spinel CdAl2O4 (space group Fd-3m), +0.8% uniaxial strain along [001] by DFT-PBEsol (remark: without LO-TO splitting) => top zone-centre optical mode 762 cm⁻¹
AgInHf2O6 (space group P4/mmm) by SevenNet-l3i5 (machine-learned potential) (remark: without LO-TO splitting) => top zone-centre optical mode 759 cm⁻¹
CsHgSb (space group P6_3/mmc) by DFT (LDA) (remark: without LO-TO splitting) => top zone-centre optical mode 131 cm⁻¹
Ge2Sc2SeTe4 (space group Cm) by DFT-PBEsol (remark: without LO-TO splitting) => top zone-centre optical mode 229 cm⁻¹